Simulation summary

Q: What does HSE06 hybrid DFT give for the (100) surface of SrHfIr2Al [I-4m2] (8.5 Å film) (remark: doubtful: it includes the strain energy of another functional's geometry)?
A: The surface energy is 1.39 J/m2.

Task: estimate the r2SCAN+D4 result for the (010) surface of SrCaO4 [C2/m] (7.1 Å film).
Answer: surface energy 0.79 J/m2

Q: What does r2SCAN+SOC give for the (10-10) hexagonal hafnium molybdenum arsenide HfMoAs surface [P-62m, #189] (18.3-Å-thick slab) (remark: doubtful: it includes the strain energy of another functional's geometry)?
A: The surface energy is 2.12 J/m2.

Task: estimate the r2SCAN+rVV10 result for the (10-10) surface of MgSc2N [P63/mmc] (13.9 Å film).
Answer: surface energy 1.62 J/m2

Task: estimate the r2SCAN+SOC result for the (100) monoclinic magnesium lead selenide MgPb4Se5 surface [C2/m, #12] (18.3-Å-thick slab) (remark: doubtful: it includes the strain energy of another functional's geometry).
Answer: surface energy 0.32 J/m2

Q: What does N12-SX give for the (010) monoclinic Mg3SSe2 surface [Cc, #9] (6.2-Å-thick slab) (remark: doubtful: it includes the strain energy of another functional's geometry)?
A: The surface energy is 0.56 J/m2.

Task: estimate the DFT (PBEsol) result for the (001) monoclinic ordered Ga0.5Al0.5Cl2 surface [P21/c, #14] (4.7-Å-thick slab).
Answer: surface energy 0.03 J/m2

Task: estimate the HSE06 hybrid DFT result for the (100) orthorhombic intermetallic Ta3Mo surface [Pmma, #51] (6.9-Å-thick slab) (remark: doubtful: it includes the strain energy of another functional's geometry).
Answer: surface energy 2.87 J/m2

Q: What does PET-OMat-S (machine-learned potential) give for the (110) monoclinic rubidium silver telluride RbAg3Te2 surface [C2/m, #12] (4.3-Å-thick slab)?
A: The surface energy is 0.19 J/m2.

Task: estimate the DFT (PBEsol) result for the (100) tetragonal hafnium niobium vanadium carbide HfNb2VC4 surface [I4/mmm, #139] (6.6-Å-thick slab).
Answer: surface energy 1.60 J/m2

Q: What does PET-MAD-S 1.6 (machine-learned potential) give for the (11-20) surface of Y3ScC2Se2 [P3m1] (5.5 Å film)?
A: The surface energy is 1.52 J/m2.

Q: What does r2SCAN meta-GGA give for the (100) surface of CaFeNiAs2 [I-4m2] (4.0 Å film) (remark: not the ground state)?
A: The surface energy is 0.81 J/m2.